First-principles data

RPBE predicts that an O DB back-bonded to one Si near SiO2/Si(001), structure model 3 (5.3 Å into the amorphous SiO2 from interface 1, total charge 0, reaction: O-H + H′2 → O-H′ + HH′) (remark: one path at one site in one model; the same calculation in HSE06 missed its lab check) has an E_rel of the initial state (ref. charge-neutral passivated site alone and free H2) of 0.37 eV and an ETS − [E(neutral passivated site) + E(H2, gas)] of 2.98 eV.
HISS gives a silicon dangling bond backed by two Si and one Ge near the interface of HfO2/SiO2 on Si0.75Ge0.25(001) biaxially strained to Si (0.4 Å into the Si0.75Ge0.25 from interface 1, the upper (001) face of Si0.75Ge0.25 against SiO2, total charge 0, reaction: Si-H + H′2 → Si-H′ + HH′) (remark: one path at one site in one model; the same calculation in HSE06 missed its lab check) an E_rel of the initial state (ref. charge-neutral passivated site alone and free H2) of -0.24 eV and a final-state energy relative to the isolated neutral passivated site and gas-phase H2 of 0.12 eV.
RPBE predicts that a Si dangling bond (backed by three Si) near the interface of HfSiO4 on Si(001) (0.6 Å into the Si from interface 1, the upper (001) face of Si against HfSiO4, total charge 0, reaction: Si-H + H′2 → Si-H′ + HH′) (remark: one path at one site in one model; the same calculation in HSE06 missed its lab check) has an E_rel of the initial state (ref. charge-neutral passivated site alone and free H2) of 0.47 eV, an ETS − [E(neutral passivated site) + E(H2, gas)] of 1.93 eV and a final-state energy relative to the isolated neutral passivated site and gas-phase H2 of 0.47 eV.